[r²SCAN with HSE06 band edges + a polaron self-interaction correction] rhombohedral aluminium trifluoride, lanthanum atom occupying an aluminum lattice site (LaAl) (remark: such peaks were too low in GaN): PL peak position for radiative electron capture by the +1 charge state = 5.65 eV
[r²SCAN with HSE06 band edges] monoclinic ZrO2 (P21/c), Ti on Zr's site (remark: such peaks were too low in GaN; this method missed its lab check on levels): emission peak energy for radiative hole capture in charge state -1 = 3.17 eV